DFT results

A surface O atom (bonded to 2 Hf; accepting an H bond from O; 0.9 Å below the adsorbate-free surface's top heavy atom) beside the adsorbed product of the step O-H* + O-HfCl3* → (O)2HfCl2* + HCl (earlier: HfCl4 binds at O-H and loses Cl as HCl) on hydroxylated m-HfO2(001) slab with 7.6 bridge-bonded OH per nm² of surface (at a coverage of 0.95/nm²) was studied in r2SCAN+rVV10 (remark: the product may have lower forms), where its length of the shortest oxygen–hafnium bond equals 1.95 Å, its largest bond length d(O–Hf) equals 2.04 Å and its H···A contact length of the accepted hydrogen bond (D = O) equals 1.67 Å.